Simulation summary

Pt2Hf2S3Se5 [P3m1], at 2 GPa
functional: rev-vdW-DF2
V/N: 21.1 Å³/atom

AgCd2InS4 [I-42m]
functional: DFT-PBEsol
V/N: 24.3 Å³/atom